1. trigonal Al8 As3 P4 Sb1 (P3m1), ε_[11-20] = -2.25%, uniaxial: r2SCAN meta-GGA (remark: without LO-TO splitting) top zone-centre optical mode 470 cm⁻¹